Calculated properties

Ta3Ir12As2 (space group C222) by r²SCAN => theoretical density 19.31 g cm⁻³, decomposition energy ΔEd (compound minus competing phases) 107 meV atom⁻¹, cohesive energy 7.29 eV atom⁻¹, total DOS at the Fermi energy 0.43 per eV per atom
Sr2GeSiAs4 (space group C2/c) by r²SCAN => theoretical density 4.56 g cm⁻³, decomposition energy ΔEd (compound minus competing phases) 33 meV atom⁻¹, cohesive energy 3.67 eV atom⁻¹
Hf3GeSi2O12 (space group I41/a) by r²SCAN => theoretical density 7.96 g cm⁻³, cohesive energy 6.88 eV atom⁻¹
Sc2SiSe (space group Cmcm) by r²SCAN => theoretical density 4.27 g cm⁻³, cohesive energy 5.18 eV atom⁻¹, total DOS at the Fermi energy 0.446 per eV per atom
AgHg(BF4)F6 (space group R-3) by r²SCAN+rVV10 => theoretical density 5.22 g cm⁻³, decomposition energy ΔEd (compound minus competing phases) 12 meV atom⁻¹, cohesive energy 3.18 eV atom⁻¹
beryllium orthosilicate (space group I-42d) by r²SCAN => theoretical density 3.21 g cm⁻³, decomposition energy ΔEd (compound minus competing phases) 75 meV atom⁻¹, cohesive energy 6.29 eV atom⁻¹; vs observed: Be2SiO4 (phenakite, R-3): density = 2.95 g/cm³ (specific gravity)
K5Ba3Bi4Hf4O24 (space group P-42m) by r²SCAN => theoretical density 7.29 g cm⁻³, decomposition energy ΔEd (compound minus competing phases) 13 meV atom⁻¹, cohesive energy 5.18 eV atom⁻¹, total DOS at the Fermi energy 0.36 per eV per atom
Ba2SrCaZr2Nb2O12 (space group R-3) by r²SCAN => theoretical density 5.56 g cm⁻³, cohesive energy 6.55 eV atom⁻¹